ScAgSSe [Cm], -3% equibiaxial strain in (010) / GGA-PBEsol / energy relative to the unstrained cell: 14.52 meV/atom / mean in-plane stress, positive in tension: -3.993 GPa
Li7TaO6 [R3], -2.25% equibiaxial strain in (11-20) / r²SCAN+SOC / energy relative to the unstrained cell: 5.814 meV/atom / mean in-plane stress, positive in tension: -4.545 GPa
Mg2H2O3 [P-3m1], -3% uniaxial strain along [11-20] / PET-OMAD-S+D3(BJ) (machine-learned potential) / energy relative to the unstrained cell: 4.821 meV/atom / uniaxial stress, positive in tension: -6.426 GPa
ordered InSb0.75P0.25 [Cm], uniaxial strain ε = -1% along [001] / GGA-PBEsol / energy relative to the unstrained cell: 0.496 meV/atom / uniaxial stress, positive in tension: -0.536 GPa
In3GaSbAs3 [Amm2], +3.6% equibiaxial strain in (100) / GGA-PBEsol / energy relative to the unstrained cell: 23.19 meV/atom / mean in-plane stress, positive in tension: 3.467 GPa
beta-NaFeO2-type magnesium silicon nitride, +0.8% equibiaxial strain in (001) / r²SCAN / energy relative to the unstrained cell: 1.756 meV/atom / mean in-plane stress, positive in tension: 3.274 GPa
wurtzite boron monophosphide, -2% equibiaxial strain in (0001) / GGA-PBEsol / energy relative to the unstrained cell: 14.30 meV/atom / mean in-plane stress, positive in tension: -10.25 GPa
BaSrAg4Ge2Si2 [Amm2], +4.5% equibiaxial strain in (001) / SevenNet-l3i5 (machine-learned potential) / energy relative to the unstrained cell: 12.70 meV/atom / mean in-plane stress, positive in tension: 1.881 GPa